{"formula": "tetragonal CaRuPtSi₂ (calcium ruthenium platinum silicide)", "sg": "I4̄m2, no. 119", "xc": "SevenNet-l3i5 (machine-learned potential)", "compression modulus [GPa]": 125}
{"formula": "hexagonal FeB₂ (iron boride)", "sg": "P6/mmm, no. 191", "xc": "DFT (PBEsol)", "compression modulus [GPa]": 311}
{"formula": "Gd2Rh3Al", "sg": "R-3m", "xc": "MACE-MPA-0 (machine-learned potential)", "compression modulus [GPa]": 127}
{"formula": "Al2S3", "sg": "I41md", "xc": "DFT (r2SCAN)", "compression modulus [GPa]": 35}
{"formula": "Co6AlGaSi4", "sg": "P6/mmm", "xc": "DFT (PBEsol)", "compression modulus [GPa]": 191}
{"formula": "Cd6STe5", "sg": "P3m1", "xc": "DFT (PBEsol)", "compression modulus [GPa]": 43}
{"formula": "tetragonal Mn-Pd-Ni compound MnPd₃Ni₁₂", "sg": "P4/mmm, no. 123", "xc": "DFT (PBEsol)", "compression modulus [GPa]": 209}
{"formula": "tetragonal Zr-Mn-Pd compound ZrMnPd₆", "sg": "P4/mmm, no. 123", "xc": "PET-OMat-S (machine-learned potential)", "compression modulus [GPa]": 145}